[PBEsol] monoclinic ordered NbPSe0.25S0.75 in C2: mean distance from Se to its 4 nearest neighbours = 2.652 Å, mean distance from S to its 4 nearest neighbours = 2.593 Å
[r2SCAN] monoclinic MgCd4HgSeS5 in Cm: mean distance from Se to its 4 nearest neighbours = 2.606 Å, mean distance from S to its 4 nearest neighbours = 2.545 Å
[PBEsol] monoclinic ordered Hg0.75Zn0.25Se0.25S0.25Te0.5 in Cm: mean distance from Se to its 4 nearest neighbours = 2.649 Å, mean distance from S to its 4 nearest neighbours = 2.505 Å
[r2SCAN] monoclinic ordered Mg0.75Zn0.25Se0.75S0.25 in Cm: mean distance from Se to its 4 nearest neighbours = 2.533 Å, mean distance from S to its 4 nearest neighbours = 2.453 Å
[r2SCAN] monoclinic ordered Hg0.25Zn0.75Te0.75Se0.25 in Cm: mean distance from Se to its 4 nearest neighbours = 2.569 Å, mean distance from Te to its 4 nearest neighbours = 2.684 Å